First-principles data

According to r2SCAN+rVV10, one HF molecule in amorphous hydrogenated silicon carbonitride (a-SiCN:H) containing 39 at.% hydrogen (Si36N22C28H54 model) (static geometry at the minimum-energy site of one simulation cell, centre 2.25 Å from the closest atom of the guest-free glass, closest contact H···N = 1.53 Å) (remark: the glass is a bond-switching model; for the intact gas, which may also react with the glass) has a highest harmonic vibrational wavenumber of the guest in the rigid glass of 2260 cm⁻¹, a rigid-host harmonic frequency ω of guest mode 2 (in descending order of frequency) of 1140 cm⁻¹, a 3rd highest harmonic eigenfrequency of the guest with the glass immobilised of 1070 cm⁻¹, a 4th highest harmonic frequency from the guest-only partial Hessian of 270 cm⁻¹, a 5th highest harmonic frequency from the guest-only partial Hessian of 190 cm⁻¹ and a 6th highest harmonic frequency from the guest-only partial Hessian of 80 cm⁻¹.

According to RPBE + defect scattering theory, a substitutional rhodium impurity (Rh_Cu) in cubic copper (Fm-3m) has a residual resistivity per atomic percent in the dilute limit of 3.51 μΩ cm per at.%.

At the HSE06 on r2SCAN geometries level, an In atom (bonded to 6 O; 3.31 Å from the defect) at an O vacancy holding one H (charge -1; as H on metal; the missing O was bonded to 4 In; nearest metals In at 1.7 Å, In at 1.9 Å, In at 2.2 Å, In at 3.1 Å and In at 3.7 Å) in a-InGaZnO (In:Ga:Zn = 10:1:1) (remark: such values missed their lab check, which had only other elements; a learned potential made the glass; it may ionize in a larger cell; metals trap two of the electrons, and in HSE06 such forms are almost never as stable as charge +1) shows an indium-115 quadrupolar coupling C_Q of 163 MHz.

At the transition-state theory on r2SCAN+rVV10 level, the reaction Cl* + H* → HCl(g) (recombinative desorption) at two neighbouring top atoms (Ge-Cl and Ge-H) on otherwise H-terminated Si(111) (1.15 nm² supercell) (remark: this method missed its lab check on barriers; a state with two lone dangling bonds may have a lower, spin-polarized form; the products lie above the transition state; the saddle may be that of another motion) shows a log k (base 10, s⁻¹), 400 °C of -2.3, a log k (base 10, s⁻¹), 600 °C of 1.6, a log k (base 10, s⁻¹), 800 °C of 4.0 and a log k (base 10, s⁻¹), 1000 °C of 5.7.

According to RPBE, Mn substituting for Ru at the metastable form of the coincidence interface of RuAl(110) with O-terminated α-quartz SiO2(0001) (one impurity atom per 1.26 nm², near-coincidence match of 10:6 surface cells, in-plane rotation 0°, misfit accommodated by straining SiO2 1.1% and -1%) (remark: not checked against measurements; an idealized interface, with no sites tried inside the SiO2; the partner has distorted; the clean interface may be only metastable; the host has moments that may be an artifact; the interface was relaxed in a higher electronic state) has an impurity segregation energy at the most favourable site with respect to a substitutional lattice site in bulk RuAl (negative = exothermic) of -1.54 eV.

According to rev-vdW-DF2, the Langmuir-Hinshelwood step O* + C5H5* → OH* + cyclo[CCHCHCHCH]* on the (111) facet of Ni has a transition-state C–H bond length for the bond being broken of 1.52 angstrom, a H–O distance in the transition state, forming bond of 1.18 angstrom, a TS imaginary mode frequency with a frozen slab (absolute value) of 1315 cm⁻¹, a q_Bader(ads) at the TS of -1.10 e and a ZPE correction to E_a,fwd of -0.16 eV.

At the rev-vdW-DF2 level, the reaction Ta(NH2)I* → Ta(HI)(NH)* on N-terminated ε-TaN(10-11) (remark: this method puts whole depositions too far uphill) shows a surface reaction energy ΔE, each adsorbate in its own cell of 1.79 eV.

At the rev-vdW-DF2 level, BCl2 on B-precovered Ru(0001) (23.6 B/nm²) (supercell area of 1.02 nm²) (remark: this method missed its lab check on clean surfaces; the layer has a lower arrangement that the search missed; the search may have missed a lower arrangement of the layer) shows a formation energy w.r.t. HCl(g) + BH3(g) + H2(g) of -3.05 eV.

According to a collision-limit estimate on r2SCAN-D4//PBE0-D3(BJ), the gas-phase reaction SiF4(NH2Me) → SiF4 + MeNH2 (remark: not checked against measurements) has a log10(k∞,max/s⁻¹) at 200 °C of 12.0 and a log10(k∞,max/s⁻¹) at 300 °C of 13.0.

According to DD-PBE0, N on O's site in amorphous In2O3 (at an O site originally bonded to In at 2.09 Å, In at 2.10 Å, In at 2.17 Å, Fermi level at the conduction band minimum, against ½N2 and ½O2) (remark: a learned potential made the glass; not checked against measurements, and a related check on crystals missed; one site in one model) has a charged-state formation energy (q = +1) of 5.74 eV and a charged-state formation energy (q = -1) of 4.50 eV.

At the r2SCAN+rVV10 level, the band of the O-H stretch of weakly hydrogen-bonded OH bonded to Si (the higher in wavenumber of 2 such; one mode per cell) at the reacting site before the step O-MoCl4* + H2O → O-MoCl3(OH)* + HCl (earlier: MoCl5 binds at O-H and loses Cl as HCl) on OH-terminated α-cristobalite SiO2(101) with 4.9 single Si-OH groups per nm² (1.6 nm² surface cell) (remark: not checked against measurements) shows an IR intensity per cell with the field normal to the surface of 9.3 km/mol.

According to r²SCAN, the 12 O atoms (those within 4 Å of the defect) at an O vacancy (charge +2; the missing O was bonded to 2 In, 1 Ga and 1 Zn; nearest metals Zn at 2.0 Å, Ga at 2.4 Å, In at 2.4 Å, In at 2.4 Å and Zn at 3.2 Å) in a-InGaZnO (In:Ga:Zn = 2:1:2) (remark: not checked against measurements; a learned potential made the glass; includes a lasting rearrangement of the glass; without the cell's charged background, about 0.2 eV higher per unit of positive charge) has an average initial-state O 1s BE shift vs. the same atoms in the defect-free cell of 0.22 eV.

According to rev-vdW-DF2, Pt in place of one Mo atom 2.1 Å below the Mo(110) surface has a Pt height above the topmost atoms of the clean surface of -2.17 angstrom, an off-centre displacement of the platinum atom of 0.04 angstrom, a r(Pt–nearest Mo) of 2.76 angstrom, a net charge on platinum (Bader partitioning) of -1.16 e and a Δr_max (host atoms) of 0.14 angstrom.

At the PBEsol+SOC + Landauer transport level, the bcc W(110) / 12.3 N atoms per nm² / bcc W(110) junction (listed from the bottom up, close-packed rows parallel) (remark: the same calculation in r2SCAN missed its lab check on sharp joins of pure metals; an idealized interface) shows a resistance-area product of 1.62 fΩ m², an average reflection probability R of 54.7 % and a Landauer conductance per unit area of 0.3381 ×10¹⁵ S/m².

At the r2SCAN + Boltzmann transport with a constant mean free path level, cubic Li2AgSn (F-43m) (r²SCAN geometry) (remark: this method missed its lab check) shows a low-field ordinary Hall constant at 295 K (positive if hole-like) of 2.41 ×10⁻¹⁰ m³/C.

At the r2SCAN+rVV10 level, one Nb atom on free-standing monolayer h-BN with a single B vacancy (where it lands) shows a Bader partial charge of niobium of 1.57 e, a Hirshfeld moment on Nb of 1.75 Bohr magnetons, a M_tot of 2 Bohr magnetons and a d_min(Nb–N) of 1.96 angstrom.

At the ωB97X-D3(BJ) level, gaseous NiH(NH2)(CO)3 (remark: a species has a lower, rearranged form) shows an electric dipole moment of 1.56 D.

According to HSE, hafnium at an interstitial site (Hf_i) in c-silicon (charge +1, spin 3/2, about Td symmetry, nucleus: Si with 4 Si at 2.34 to 2.36 Å, 4.54 Å from the atom with the most spin, mean of 12 alike) has a spin density integrated over the atom's Voronoi cell of 0.014 electrons, an integrated s spin density inside the atomic PAW sphere of 0.002 electrons, a p contribution to the site's PAW-sphere spin magnetisation of -0.002 electrons and an integrated d spin density inside the atomic PAW sphere of 0.002 electrons.

At the transition-state theory on HSE06-D3(BJ)//r2SCAN+rVV10 level, the reaction Mo(C6H6)* + H2 → MoH(C6H6·H)* on a-Al2O3 (7.2 OH nm⁻²) with adsorbed Mo(C6H6) formed from Mo(C6H6)2 by release of C6H6 (surface cell area 1.11 nm², p = 10 Pa) (remark: not checked against measurements; a lower path may exist; one patch of a glass that a learned potential made; the precursor's own reaction is doubtful; the product can fall back, so it assumes a further step that takes 1 s; the slab has a lower form; with estimated vibrations) shows a log10 of the net rate per site in s⁻¹ at 150 °C, for this reaction in the absence of competing ones of -13.1, a log10 of the net rate per site in s⁻¹ at 250 °C, for this reaction in the absence of competing ones of -12.7, a log10 of the net rate per site in s⁻¹ at 350 °C, for this reaction in the absence of competing ones of -12.5 and a log10 of the net rate per site in s⁻¹ at 450 °C, for this reaction in the absence of competing ones of -12.3.

At the r²SCAN level, wurtzite Al0.67Sc0.33N doped with 16.7% Ga on the cation sites ((0001) growth plane, +3% biaxial strain, one quasi-random Al24Sc16Ga8N48 simulation cell, free of domain walls) (remark: not checked against measurements) shows a second-order elastic constant C11 of 278 GPa, a second-order elastic constant C12 of 125 GPa, a second-order elastic constant C13 of 121 GPa, a second-order elastic constant C33 of 159 GPa and a second-order elastic constant C44 of 115 GPa.

According to PBEsol on HSE06 geometries, an oxygen substitutional on nitrogen (O_N) in cubic boron nitride (F-43m) (charge 0, spin 1/2, about Td symmetry, nucleus: B with 4 N at 1.56 to 1.58 Å, 2.49 Å from the atom with the most spin, mean of 12 alike) (remark: this charge is never the stable one; may not be the lowest state of this charge; not fully relaxed; the cell is far too small for this state) has a ¹¹B Fermi contact term A_iso of 0.39 MHz, an axial part b of the boron-11 hyperfine tensor (where A∥ = a + 2b) of 0.33 MHz, an e²qQ/h for ¹¹B of 0.27 MHz and a spin density integrated over the atom's Voronoi cell of 0.007 electrons.

At the r²SCAN level, an O atom (bonded to 2 In and 1 Ga; 1.90 Å from the defect) at an O vacancy (charge +2; the missing O was bonded to 2 In, 1 Ga and 1 Zn; nearest metals Ga at 2.1 Å, In at 2.3 Å, Zn at 2.5 Å, In at 2.7 Å and Ga at 3.6 Å) in a-InGaZnO (In:Ga:Zn = 1:3:2) (remark: such values missed their lab check; a learned potential made the glass; includes a lasting rearrangement of the glass) shows a ¹⁷O QCC (C_Q) of 4.91 MHz and an asymmetry parameter η of the electric field gradient tensor of 0.05.

At the r2SCAN-D4//PBE0-D3(BJ) level, the gas-phase reaction Si(nPr)Cl3 + H2O → Si(nPr)Cl2(OH) + HCl (remark: not checked against measurements; the barrier from the reactants' complex may be much higher) shows an enthalpy of activation, ΔH‡, at T = 298 K for a single step, with separated reactants as the zero of enthalpy of 66.4 kJ mol⁻¹.

According to r2SCAN+rVV10, a lone Ni atom on unsupported monolayer 1H-MoS2 with one S vacancy on the upper face, under 4% in-plane biaxial tension (adsorption from the upper side, 80 sheet atoms per supercell) has an E_HOMO vs. vacuum level on the side with the atom of -5.75 eV and a lowest unoccupied level relative to vacuum on the atom side of -5.00 eV.

According to RPBE//rev-vdW-DF2, scission of surface-bound Rh(C2H5)F2 into surface-bound RhF2 and C2H5 on the Al/Rh termination of RhAl(110) (remark: this method puts whole depositions too far uphill) has a surface reaction energy ΔE, each adsorbate in its own cell of 0.55 eV.

According to PBE0-D3(BJ)/SMD//B3LYP-D4, Si-H cleavage by NH2O⁻(aq) in Si(SiH3)3-H (cluster model for Si) (3 extra explicit H2O, [etchant] = 1 M, associative pathway) (remark: this method missed its lab check) has a Gibbs free energy of the reactant complex relative to the separated reactants at 25 °C of 31.9 kJ mol⁻¹, a Gibbs free energy of the first transition state (Si-O bond formation) relative to the separated reactants at 25 °C of 35.4 kJ mol⁻¹, a ΔG(INT) vs. separated reactants (adduct, 25 °C) of 16.5 kJ mol⁻¹, a G(TS2) − G(separated reactants) for the Si–H bond-breaking and H-transfer step at 25 °C of 79.5 kJ mol⁻¹ and a ΔG of the product complex vs. separated reactants (25 °C) of -16.6 kJ mol⁻¹.

According to DFT-LDA, wurtzite AlN with 16.7% Mg and 16.7% Si on the cation sublattice (film orientation (0001), 0% biaxial strain, Al32Mg8Si8N48 simulation cell, one quasi-random structure) (remark: not checked against measurements) has a lattice parameter a of 3.100 angstrom and a lattice constant c of 4.954 angstrom.

At the PBEsol + Boltzmann transport with a constant mean free path level, K3Au5Pb (Imma) (r2SCAN structure, axes a < c < b) (remark: the same calculation in r2SCAN missed its lab check; a component's sign depends on the scattering that is assumed; so anisotropic that a polycrystal's value can lie far from the mean) shows an ordinary Hall coefficient for B ∥ a and ω_cτ ≪ 1 at 295 K (R_H < 0 for electrons) of -49.9 ×10⁻¹⁰ m³/C, an ordinary low-field Hall coefficient R_H for B ∥ b at 295 K (negative for electrons) of -8.59 ×10⁻¹⁰ m³/C, a low-field ordinary Hall coefficient R_H at 295 K for B ∥ c of -32.3 ×10⁻¹⁰ m³/C and an ordinary ⟨R_H⟩ (295 K, B → 0, orientation average) of -30.3 ×10⁻¹⁰ m³/C.

According to r²SCAN, a Zn atom (bonded to 4 O; to 3 O without the defect; 3.29 Å from the defect) at an O vacancy (charge +2; the missing O was bonded to 1 In and 2 Ga; nearest metals In at 2.5 Å, Ga at 2.6 Å, Ga at 2.8 Å, Zn at 3.3 Å and Zn at 3.3 Å) in amorphous InGaZnO4 of low density (4.75 g/cm³) (remark: such values missed their lab check; a learned potential made the glass) has a ⁶⁷Zn quadrupole coupling constant (C_Q) of 42.9 MHz and an asymmetry parameter η of the electric field gradient tensor of 0.07.

According to r²SCAN, Na interstitial in a-TiN (inserted into the largest voids, then relaxed, average over sites) (remark: not checked against measurements; a learned potential made the glass; the glass settled further at some sites) has an E_sol vs. bulk Na of 0.95 eV.

According to scalar-relativistic r2SCAN, a free pair of neutral beryllium and silver atoms (ΔE = E_pair − ΣE_atom, lowest electronic state identified) (remark: not checked against measurements) has an interaction energy at a separation of 0.125 Å of 8637.8 eV, an interaction energy at a separation of 0.15 Å of 6267.9 eV, an interaction energy at a separation of 0.2 Å of 3708.8 eV, an interaction energy at a separation of 0.25 Å of 2385.2 eV, an interaction energy at a separation of 0.3 Å of 1580.9 eV and an interaction energy at a separation of 0.35 Å of 1077.6 eV.

At the PBEsol on r2SCAN geometries level, Ru solute atom at an Au lattice site, coherent TB on (111), in cubic gold (Fm-3m) (remark: not checked against measurements; this method finds another magnetic state) shows an E_seg at the site nearest the fault plane, negative for binding of 0.088 eV and a minimum segregation energy among sites near the fault, negative if attractive of 0.064 eV.